First-principles data

Si dangling bond (backed by two O and one Si) with added Br near the interface of SiO2 on Si0.75Ge0.25(110) strained to Si, 1.4 Å deep in a-SiO₂, measured from interface 1
functional: r2SCAN
remark: one site in one model; shallow levels aren't counted; a lower structure may be missing
stable charge across the gap of Si0.75Ge0.25: 0.00 e

oxygen vacancy near the interface between a HfO₂/SiO₂ stack and Si₀.₇₅Ge₀.₂₅(001) strained to the silicon lattice, a-SiO₂ region, distance d = 2.8 Å from interface 1, SiO₂ on the top Si₀.₇₅Ge₀.₂₅(001) face
functional: TASK
remark: one site in one model; shallow levels aren't counted
stable charge across the gap of Si0.75Ge0.25: 0.00 e